Compound, Symmetry, Theory, ⟨d⟩ from the Hf site to its 7 NNs [Å]
Hf1 Se4 V1, "Pc, No. 7", GGA-PBEsol, 2.686
Hf1 Si4 W2 Zr1, "Pm, No. 6", GGA-PBEsol, 2.652